Q: What does DFT-r2SCAN give for Na7O2(PO4) in P213?
A: The formation energy is -1.9 eV per atom.

Task: estimate the r2SCANh result for Tl2Cu7Mg16Al7Se32 in P-42m.
Answer: calculated band gap 1.4 eV

Q: What does a hydrogen-like model (on r2SCAN+rVV10's band mass) give for interstitial H in LaBiSbI3 in P3 (remark: a hydrogen-like estimate)?
A: The defect's acceptor level, above the valence-band top is 0.09 eV and the defect's deepest level, from the nearer band edge is 0.09 eV.

Task: estimate the r2SCAN+rVV10 result for HgScInSnS6 in P2/c.
Answer: bulk modulus 58 GPa

Task: estimate the DFT-r2SCAN result for AcAl2 in Fd-3m.
Answer: calculated band gap 0.0 eV

Q: What does G0W0@r2SCAN give for AgBeAlTe3 in Cc (start: r²SCAN, carriers: holes)?
A: The hole mass by G0W0, in the lightest direction is 0.49 mₑ, the hole mass by G0W0, in the heaviest direction is 0.83 mₑ, the assured density-of-states mass of the holes by G0W0 is 0.68 mₑ, the complexity factor of the holes by G0W0 is 1.1 and the assured complexity factor of the holes by G0W0 is 1.1.

Task: estimate the DFT-r2SCAN result for the In24GeBi22Te (001) surface in P4mm (slab: large).
Answer: adsorption energy of H by r2SCAN -0.34 eV, adsorption energy of Cl by r2SCAN -0.96 eV and adsorption energy of H less that of Cl by r2SCAN 0.62 eV

Q: What does DFT-HSE06 give for Mg2Ta2V2O9 in P-3c1?
A: The largest atomic moment is 2.13 μB, the magnetisation is 0.00 T and the lead of parallel spins over the best other order is -41 meV per magnetic atom.

Task: estimate the DFT-r2SCAN result for KCu4Se3 in P4/mmm.
Answer: formation energy -0.5 eV per atom

Task: estimate the DFT-HSE06 result for ScSb5O14 in P21.
Answer: calculated band gap 2.7 eV

Q: What does DFT-r2SCAN give for ZnTa2O6 in P-31m?
A: The shear modulus is 70 GPa and the Young's modulus is 186 GPa.

Q: What does DFT-r2SCAN give for SrPdO3 in Pnma?
A: The formation energy is -1.6 eV per atom.

Task: estimate the DFT-r2SCAN result for the Ni (111) surface in Fm-3m.
Answer: work function 4.9 eV
Experimentally, it has a work function of 5.22 eV (fcc, single crystal, (111) face, thermionic emission).

Q: What does DFT-r2SCAN give for the Na2Ta5N8 (101) surface in P2/c?
A: The surface energy is 1.1 J/m².

Task: estimate the DFT-r2SCAN result for Zr4ON in I41md.
Answer: density 6.81 g/cm³, energy above competing phases 20 meV/atom, cohesive energy 6.72 eV/atom and states at Fermi level 0.40 per eV per atom

Task: estimate the DFT-r2SCAN result for ZrCo2Si2 in P4/nmm.
Answer: formation energy -0.7 eV per atom